Computed values

4H-SiC [P63mc, No. 186], Cl atom occupying a C lattice site paired with a Si-on-C antisite, 4H, Q = +1, C–Si bonds of 1.88–1.90 Å (4 bonds) at one C site and 1.89 Å (4 bonds) at the other; r²SCAN (remark: such values missed their lab check; the frozen core may make Si's shifts 10 to 20% too large); initial-state chemical shift of the silicon 2p binding energy for one atom 1.5 Å from the centre of the defect, referenced to the perfect lattice 0.74 eV; initial-state chemical shift of the silicon 2p binding energy for one atom 1.6 Å from the centre of the defect, referenced to the perfect lattice -2.19 eV; initial-state chemical shift of the silicon 2p binding energy for one atom 2.6 Å from the centre of the defect, referenced to the perfect lattice -0.26 eV; initial-state Si 2p core-level binding-energy shift relative to the perfect crystal, averaged over 2 atoms 2.7 Å from the defect center -0.20 eV; initial-state Si 2p core-level binding-energy shift relative to the perfect crystal, averaged over 2 atoms 3.4 Å from the defect center 1.30 eV; initial-state chemical shift of the silicon 2p binding energy for one atom 3.6 Å from the centre of the defect, referenced to the perfect lattice -0.05 eV
quartz (SiO2) [P3221, No. 154], Mg atom occupying a Si lattice site paired with an interstitial Li atom, q = -1; r²SCAN (remark: such values missed their lab check); initial-state chemical shift of the silicon 2p binding energy for one atom 4.0 Å from the centre of the defect, referenced to the perfect lattice -0.04 eV; initial-state chemical shift of the silicon 2p binding energy for one atom 4.1 Å from the centre of the defect, referenced to the perfect lattice -0.30 eV
Si2N2O [Cmc21], Sc on Si's site, charge -1; r²SCAN (remark: such values missed their lab check; the frozen core may make Si's shifts 10 to 20% too large); initial-state ΔEB(Si 2p), defective minus perfect crystal, for a single atom 3.0 Å from the defect centre (lower signed value of 2 site types there) -0.99 eV; initial-state Si 2p core-level binding energy shift relative to the pristine crystal for an atom 3.0 Å from the defect center (higher value of 2 inequivalent site types at that distance) -0.90 eV; initial-state Si 2p core-level binding energy shift relative to the pristine crystal, averaged over 2 atoms at 3.1 Å from the defect center (lower value of 2 inequivalent site types at that distance) -0.96 eV; initial-state Si 2p core-level binding energy shift relative to the pristine crystal for an atom 3.1 Å from the defect center (higher value of 2 inequivalent site types at that distance) -0.90 eV; initial-state chemical shift of the silicon 2p binding energy for one atom 3.2 Å from the centre of the defect, referenced to the perfect lattice -1.08 eV; initial-state chemical shift of the silicon 2p binding energy for one atom 3.3 Å from the centre of the defect, referenced to the perfect lattice -0.90 eV
zircon-type ZrSiO4, La atom occupying a Zr lattice site paired with a P atom occupying a Si lattice site, q = -2; r²SCAN (remark: such values missed their lab check; the frozen core may make Si's shifts 10 to 20% too large); initial-state chemical shift of the silicon 2p binding energy for one atom 3.1 Å from the centre of the defect, referenced to the perfect lattice -0.40 eV